## Ti5ZrN6 (P-3m1)
PET-OMat-S (machine-learned potential) results
bulk modulus: 265 GPa

## rock-salt AgBr (Fm-3m), started as rocksalt
GFN1-xTB (tight binding) results
bulk modulus: 55 GPa
measured: bulk modulus 40.8 GPa (single crystal, 298 K, from single-crystal elastic constants)